According to r2SCAN+rVV10, CuC₆O₆S₂F₄·6H₂O [P1̄, No. 2] has a formation energy of -1.00 eV/atom.
According to r2SCAN, TiPd₈Ge₂ [C2/m, No. 12] has a formation energy of -0.49 eV/atom.
According to r2SCAN+U, K₃Cu₂ZnF₉ [C2, No. 5] has a formation energy of -2.55 eV/atom.
At the r2SCAN level, Ti₆MnGa₂ [P6̄2m, No. 189] shows a formation energy of -0.29 eV/atom.
At the r2SCAN+rVV10 level, C₆H₁₄O₂S₂ [P1̄, No. 2] shows a formation energy of -0.26 eV/atom.
According to r2SCAN, BaCaLa₂ [P4mm, No. 99] has a formation energy of 0.06 eV/atom.
According to r2SCAN+U, Cs3MoF6 [Fm-3m] has a formation energy of -2.97 eV/atom.
At the r2SCAN level, YAlWO6 [P-31c] shows a formation energy of -3.07 eV/atom.